Simulation summary

Hg1 I5 La1 (space group No. 6); r2SCAN+rVV10; average volume per atom 43.6 Å³ per atom
Rb1 S2 Sb1 (space group No. 15); r2SCAN+rVV10; total magnetic moment per atom 0.00 μB/atom
actinium phosphide (space group No. 225); HSE06 hybrid DFT; calculated bandgap energy 0.54 eV
WNiB2 (space group Pmma); r2SCAN meta-GGA; calculated bandgap energy 0.00 eV